Simulation summary

- Rb3Ba2PaTe6 (C2/m): r2SCAN+rVV10 computed Eg^dir 1.41 eV, bandgap calculated with spin–orbit coupling (SOC) 1.24 eV
- Ca2AgTaO6 (P21/m): HSE06 computed Eg^dir 1.87 eV, bandgap calculated with spin–orbit coupling (SOC) 1.67 eV, computed min. direct gap (incl. SOC) 1.87 eV
- LiCd2InS4 (Cm): HSE06 computed Eg^dir 2.34 eV, bandgap calculated with spin–orbit coupling (SOC) 2.33 eV
- TlAuBr2 (C2/m): HSE06 computed Eg^dir 3.31 eV, bandgap calculated with spin–orbit coupling (SOC) 2.70 eV, computed min. direct gap (incl. SOC) 3.10 eV
- NaSr2IrO6 (P21/c): HSE06 computed Eg^dir 1.28 eV
- Bi4Te2O9Br2 (P4mm): HSE06 computed Eg^dir 3.42 eV, bandgap calculated with spin–orbit coupling (SOC) 2.72 eV, computed min. direct gap (incl. SOC) 3.22 eV
- CdAlSbS (R3m): GW (G0W0 from r2SCAN) computed Eg^dir 1.31 eV, QP renormalization factor Z_VBM 0.77, quasiparticle renormalization factor Z at the CBM 0.79, bandgap calculated with spin–orbit coupling (SOC) 1.12 eV, computed min. direct gap (incl. SOC) 1.12 eV
- C8H8N4S (P-1): r2SCAN+rVV10 computed Eg^dir 2.75 eV
- Cu(SO2)2(PF6)2 (Fdd2): HSE06 computed Eg^dir 4.58 eV
- EuVSi2O7 (C2): HSE06 computed Eg^dir 1.22 eV
- KAsBr3 (C2/m): HSE06 computed Eg^dir 3.33 eV, bandgap calculated with spin–orbit coupling (SOC) 3.28 eV
- HgNiF2 (Fdd2): HSE06 computed Eg^dir 1.62 eV, bandgap calculated with spin–orbit coupling (SOC) 1.37 eV
- CsRuInH6 (P312): HSE06 computed Eg^dir 3.35 eV, bandgap calculated with spin–orbit coupling (SOC) 3.20 eV, computed min. direct gap (incl. SOC) 3.22 eV
- CuMgF5 (Immm): HSE06 computed Eg^dir 3.98 eV
- RbAgTiBr6 (P312): HSE06 computed Eg^dir 2.08 eV, bandgap calculated with spin–orbit coupling (SOC) 2.02 eV
- CaZrTeO6 (P-31c): HSE06 computed Eg^dir 5.02 eV, bandgap calculated with spin–orbit coupling (SOC) 4.98 eV, computed min. direct gap (incl. SOC) 5.01 eV
- BaSr(SO3)2 (C2/c): HSE06 computed Eg^dir 5.99 eV, bandgap calculated with spin–orbit coupling (SOC) 5.94 eV
- Tl3Mn2SnBr9 (P-3m1): r2SCAN+U+rVV10 computed Eg^dir 2.90 eV, bandgap calculated with spin–orbit coupling (SOC) 2.42 eV
- RbCuSbCl6 (P1): HSE06 computed Eg^dir 2.66 eV, bandgap calculated with spin–orbit coupling (SOC) 2.61 eV
- K2HfF6 (C2/c): r2SCAN computed Eg^dir 7.26 eV, bandgap calculated with spin–orbit coupling (SOC) 7.17 eV
- NH4H2PO3 (P21/c): HSE06 computed Eg^dir 8.43 eV, bandgap calculated with spin–orbit coupling (SOC) 8.37 eV
- CsBiSnBr6 (P312): HSE06 computed Eg^dir 3.34 eV, bandgap calculated with spin–orbit coupling (SOC) 2.37 eV, computed min. direct gap (incl. SOC) 2.37 eV
- RbK2LaF6 (R3): HSE06 computed Eg^dir 8.19 eV, bandgap calculated with spin–orbit coupling (SOC) 8.08 eV
- HfVI6 (P-31m): HSE06 computed Eg^dir 2.55 eV, bandgap calculated with spin–orbit coupling (SOC) 2.44 eV